BN (space group F$\bar{4}$3m, no. 216), shear displacement of 1/2[1$\bar{1}$0] across the (111) slip plane, shuffle-set slip by PBEsol on r²SCAN geometries (remark: not checked against measurements) => unstable stacking fault energy γ$_{usf}$ with in-plane relaxation also allowed 6608 mJ/m²
AlAs (space group F-43m), slip by 1/2[1-10] on (111), in the shuffle set, with 10×10²⁰ free electrons per cm³ by LDA on r²SCAN geometries (remark: not checked against measurements) => γ$_{usf}$ with in-plane atomic positions held fixed and relaxation along the plane normal 913 mJ/m²
PbSe (space group Fm$\bar{3}$m, no. 225), shear displacement of 1/2[1$\bar{1}$0] across the (111) slip plane by PBEsol on r²SCAN geometries (remark: not checked against measurements; the crystal is soft or unstable, so it depends on the cell's height) => γ$_{usf}$ with in-plane atomic positions held fixed and relaxation along the plane normal 587 mJ/m²
GaP (space group F$\bar{4}$3m, no. 216), shear displacement of 1/2[1$\bar{1}$0] across the (111) slip plane, shuffle set, p = 10×10²⁰ cm⁻³ by LDA on r²SCAN geometries (remark: not checked against measurements) => unstable stacking fault energy γ$_{usf}$ with in-plane relaxation also allowed 1279 mJ/m²